DFT results

the study of doping limits (r²SCAN, against HSE06's band edges) gives Y2ZnO4 in C2/m a Fermi-level limit for hole doping, measured upward from the top of the valence band of 1.03 eV and an n-type doping limit below the conduction band minimum of 1.33 eV.
the study of doping limits (r²SCAN, against HSE06's band edges) predicts that orthorhombic BaLaGaO4 in P212121 has a Fermi-level limit for hole doping, measured upward from the top of the valence band of 1.23 eV.
the study of doping limits (r²SCAN, against HSE06's band edges) gives tetragonal ordered Sr0.2Ca0.8O in I4/m a Fermi-level limit for hole doping, measured upward from the top of the valence band of 0.15 eV and an n-type doping limit below the conduction band minimum of -0.01 eV.
the study of doping limits (r²SCAN, against HSE06's band edges) gives tetragonal CuCdAlTe3 in I-42d a Fermi-level limit for hole doping, measured upward from the top of the valence band of 0.22 eV and an n-type doping limit below the conduction band minimum of 0.888 eV.
the study of doping limits (r²SCAN+rVV10, against HSE06's band edges) predicts that monoclinic BiSb3Te6 in Cm has a Fermi-level limit for hole doping, measured upward from the top of the valence band of -0.42 eV and an n-type doping limit below the conduction band minimum of 0.16 eV.
the study of doping limits (r²SCAN+rVV10, against HSE06's band edges) gives tetradymite-type Sb2Te2Se a Fermi-level limit for hole doping, measured upward from the top of the valence band of -0.19 eV and an n-type doping limit below the conduction band minimum of 0.10 eV.
the study of doping limits (r²SCAN, against HSE06's band edges) gives Sr3Ta2O8 in I41/a a Fermi-level limit for hole doping, measured upward from the top of the valence band of 1.76 eV.
the study of doping limits (r²SCAN, against HSE06's band edges) gives orthorhombic ZnAlON in Pmc21 a Fermi-level limit for hole doping, measured upward from the top of the valence band of 1.58 eV.
the study of doping limits (r²SCAN, against HSE06's band edges) predicts that Er2Ti2O7 pyrochlore has a Fermi-level limit for hole doping, measured upward from the top of the valence band of 1.58 eV.
the study of doping limits (r²SCAN+rVV10, against HSE06's band edges) predicts that monoclinic Cu2ZnSiTe2Se2 in C2 has a Fermi-level limit for hole doping, measured upward from the top of the valence band of -0.13 eV and an n-type doping limit below the conduction band minimum of 1.03 eV.
the study of doping limits (r²SCAN+rVV10, against HSE06's band edges) predicts that orthorhombic HgGa4Sb4Te in Imm2 has a Fermi-level limit for hole doping, measured upward from the top of the valence band of 0.03 eV and an n-type doping limit below the conduction band minimum of 0.034 eV.
the study of doping limits (r²SCAN, against HSE06's band edges) predicts that rhombohedral Ba2CuO2Cl in R-3m has a Fermi-level limit for hole doping, measured upward from the top of the valence band of -0.03 eV.